DFT results

compound & system & method & remark & result \\
\hline
Ir(CH2CHCHCH)(ads) → Ir(ads) + CH2CHCHCH(ads) on Ir(100) & - & harmonic transition-state theory on r2SCAN+rVV10//rev-vdW-DF2 & the same calculation in rev-vdW-DF2 missed its lab check on barriers & log10 of the forward rate constant in s⁻¹ (200 °C) 5.1; log10 of the forward rate constant in s⁻¹ (300 °C) 6.5; log10 of the forward rate constant in s⁻¹ (400 °C) 7.5; log10 of the backward rate constant in s⁻¹ (300 °C, per site at unit coverages) 5.1 \\
corundum-type Ga2O3 & W_Ga defect, charge +3, no free-carrier scattering, 1e20 defects/cm³, 300 K, relaxation-time approximation & HSE06 (partly with r2SCAN force constants) + T-matrix and Boltzmann transport & the same calculation in r2SCAN missed its lab check on dopants that give free carriers; the defect's scattering is probably a little low & phonon frequency (below which 50% of the heat is carried) 2.3 THz; phonon mean free path (below which 50% of the heat is carried) 49 nm \\
Ge(100)-(2×1) saturated with coadsorbed OH and H (one of each per dimer, OH in a same-side arrangement along the row) & etch step (*Ge)2(*GeH)Ge(OH) + HBr(g) → (*Ge)2GeBr(OH) + *GeH2 (HBr breaking the Ge-Ge dimer bond), at the Ge that starts bonded to O at 1.80, Ge at 2.44, Ge at 2.45 and Ge at 2.51 Å, whose 2.51 Å bond breaks, 1.28 nm² cell & HSE06-D3(BJ)//r2SCAN+rVV10 with a ωB97M-V cluster correction & r2SCAN+rVV10 missed its lab check on barriers; a higher saddle may lie on the way & transition-state energy (relative to the separated reactants) 0.97 eV; reverse barrier 1.84 eV \\
vitreous GeS2 & one HCl molecule, at one cell's bottleneck, centred 2.37 Å from the nearest atom of the undisturbed glass, closest contact H to S 2.01 Å & r2SCAN+rVV10 & a learned potential made the glass; for the intact gas, which may also react with the glass & length of the hop over the barrier 4.3 Å; largest net move of an atom of the glass in the hop over the barrier 0.5 Å; barrier of that single hop from its shallower side (at coarser settings) 0.40 eV; barrier of that single hop from its deeper side (at coarser settings) 0.63 eV \\